Calculated properties

Q: What does DFT (r2SCAN) give for Co₃Mg₂P (P6₃/mmc)?
A: The R(450 nm) is 52 %, the R(550 nm) is 52 %, the R(633 nm) is 52 % and the R(650 nm) is 52 %.